gas-phase ion-pair formation e⁻ + Si(NEt2) → Si⁻ + NEt2⁺ (rearranged) + e⁻ by r²SCAN-D4//ωB97X-D3(BJ) (remark: not checked against measurements) -> E$_{th}$ (thermochemical, 0 K) 7.47 eV
the gas-phase ion-pair formation e⁻ + IrCp(CO)(NMe3) → IrCp(NMe3)⁻ (rearranged) + CO⁺ + e⁻ by B2GP-PLYP-D3(BJ)//ωB97X-D3(BJ) (remark: not checked against measurements) -> E$_{th}$ (thermochemical, 0 K) 16.87 eV
electron-attachment-induced fragmentation of vapor-phase IrClBr$_{2}$ into IrBr$_{2}$⁻ and neutral Cl by PBE0-D3(BJ)//ωB97X-D3(BJ) (remark: not checked against measurements) -> E$_{th}$ (thermochemical, 0 K) -0.40 eV
gas-phase dissociative electron attachment e⁻ + Ge(tBu)Cl3 → GeCl3⁻ + tBu by PBE0-D3(BJ)//ωB97X-D3(BJ) (remark: not checked against measurements) -> E$_{th}$ (thermochemical, 0 K) -0.79 eV
gas-phase dissociative ionization e⁻ + SiF3(dmae) → SiF3⁺ + dmae + 2 e⁻, dmae: 2-dimethylaminoethoxo by ωB97M-V//ωB97X-D3(BJ) (remark: not checked against measurements) -> E$_{th}$ (thermochemical, 0 K) 14.65 eV
MoF$_{2}$Cl$_{3}$ + Cl⁺ + 2e⁻ channel in the electron ionization of gas-phase MoF$_{2}$Cl$_{4}$ by r²SCAN-D4//ωB97X-D3(BJ) (remark: not checked against measurements) -> E$_{th}$ (thermochemical, 0 K) 14.93 eV
electron-attachment-induced fragmentation of vapor-phase SnF$_{2}$(NH$_{2}$) into SnF(NH$_{2}$)⁻ and neutral F by ωB97M-V//ωB97X-D3(BJ) (remark: not checked against measurements) -> E$_{th}$ (thermochemical, 0 K) 2.37 eV
gas-phase dissociative ionization e⁻ + IrCp(C2Me2)(CO) → Ir(C2Me2)(CO) + Cp⁺ + 2 e⁻, C2Me2: 2-butyne by ωB97M-V//ωB97X-D3(BJ) (remark: not checked against measurements) -> E$_{th}$ (thermochemical, 0 K) 12.12 eV
electron-attachment-induced fragmentation of vapor-phase IrCl(OH) into Ir(OH)⁻ and neutral Cl by B2GP-PLYP-D3(BJ)//ωB97X-D3(BJ) (remark: not checked against measurements; a ground state's spin is unsure) -> E$_{th}$ (thermochemical, 0 K) 2.71 eV
gas-phase dissociative electron attachment e⁻ + C5Me5 → C10H14⁻ (SMILES C=C1C(C)=C(C)C(C)=C1C) + H, parent molecule: pentamethylcyclopentadienyl radical by B2GP-PLYP-D3(BJ)//ωB97X-D3(BJ) (remark: not checked against measurements) -> E$_{th}$ (thermochemical, 0 K) 1.93 eV
the gas-phase ion-pair formation e⁻ + SnH3(OiPr) → SnH2(OiPr)⁺ + H⁻ + e⁻ by B2GP-PLYP-D3(BJ)//ωB97X-D3(BJ) (remark: not checked against measurements) -> E$_{th}$ (thermochemical, 0 K) 9.61 eV
gas-phase dissociative electron attachment e⁻ + SiMe3(OAc) → SiMe2(OAc)⁻ (rearranged) + CH3 by PBE0-D3(BJ)//ωB97X-D3(BJ) (remark: not checked against measurements) -> E$_{th}$ (thermochemical, 0 K) 2.62 eV